First-principles data

single Cr adatom on 1L-MoSe₂ by r2SCAN+rVV10 => nearest-neighbour distance to Se at the saddle point for the most facile hop 2.60 angstrom, Δz from the clean surface's topmost atom, at the saddle point of the hop with the lowest activation energy 2.00 angstrom, atoms-in-molecules (AIM) charge at the saddle point of the minimum-barrier hop 0.48 e, abs(μ_spin) on the adatom (Hirshfeld, easiest-hop saddle) 5.05 Bohr magnetons
Ir single adatom on one-layer WSe₂, 3% biaxial stretch by r2SCAN+rVV10 => nearest-neighbour distance to Se at the saddle point for the most facile hop 2.23 angstrom, Δz from the clean surface's topmost atom, at the saddle point of the hop with the lowest activation energy 1.86 angstrom, atoms-in-molecules (AIM) charge at the saddle point of the minimum-barrier hop -0.12 e, abs(μ_spin) on the adatom (Hirshfeld, easiest-hop saddle) 0.97 Bohr magnetons